Computed values

In_i point defect near the interface of a-HfO2 on a-In3GaZn2O8, 0.5 Å into amorphous HfO2 from interface 1, bonded to 5 O at charge +3 and to 5 O + 1 Zn at charge +1 by TASK (remark: one site in one model; shallow levels aren't counted; includes a wider rearrangement of the stack; the defect moves or rebonds away from this site) -> thermodynamically stable charge state with EF at the valence band maximum of amorphous In3GaZn2O8 3 e, stable charge state with the Fermi level at the conduction band minimum of a-In3GaZn2O8 1 e